formula & system & method & remark & Ti–Si bond length to the adsorbate [Å] \\
\hline
bare Ti(0001) & surface Ti atom (bonded to 2 H and 9 Ti, and to 2 C and Si of the adsorbate; 0.5 Å above the adsorbate-free surface's top heavy atom) beside reacted SiMe3Cl (split into C3H7Si (on Ti), 2 × H (on Ti) and Cl (on Ti)), coverage 0.84 per nm² & r²SCAN+rVV10 & other products may be lower & 2.76 \\